Calculations on neutral antisite nitrogen on the carbon sublattice in rhombohedral TiZrCN in No. 160 (28-site supercell) with r2SCAN yield a mean radial displacement of the defect's first coordination shell (positive outward) of 0.014 angstrom and a largest atomic shift in the host crystal of 0.029 angstrom.
Calculations on trigonal Cu3Ni3Se5S in No. 156 with r2SCAN yield a formation energy per atom of -0.19 eV/atom.
With LDA, we obtain for a nanosheet of monoclinic ordered Sb2Se1.5Te1.5 in No. 8 (2-layer stack) (remark: doubtful) an EA of 5.20 eV.
With PBE, we obtain for chalcopyrite magnesium germanium phosphide an a-axis lattice constant of 5.800 angstrom and a lattice constant c of 10.72 angstrom.
Calculations on rocksalt hafnium carbide(110) surface in No. 225 (8.1 Å thin film) with PBEsol yield an electronic DOS in a window of about ±0.2 eV centered on the Fermi energy of 0.420 states/eV per atom.
Calculations on substitutional tellurium on the arsenic site in orthorhombic ordered AlP0.75As0.25 in No. 38 (-1.2% (001) epitaxial strain, dopant fraction 1/4) with PBE+D3 yield a theoretical largest energy gap near the Fermi level of 1.021 eV and a theoretical occupied-unoccupied gap of 0.000 eV.
Calculations on orthorhombic In2AlP3(100) surface in No. 44 (8.1 Å thin film) with PBEsol yield a theoretical minimum direct energy gap of 1.536 eV.
Calculations on a nanosheet of hexagonal indium monosulfide in No. 194 (number of layers: 1) with PBE+D3 yield an ionisation energy of 6.25 eV.